Computed values

Q: What does DD-r²SCAN + one-dimensional multiphonon theory with HSE06 coupling give for Si on Hf's site next to a vacancy of O in monoclinic HfO2 [P21/c] (on the O site with 3 Hf neighbours at a mean 2.08 Å, net spin 1 μB at charge -1 and 0 μB at charge -2) (remark: such values missed their lab check badly, and real capture can be far faster)?
A: The electron trapping cross-section at 300 K, direct multiphonon mechanism, trap charge -1 before capture is 4.2e-17 cm².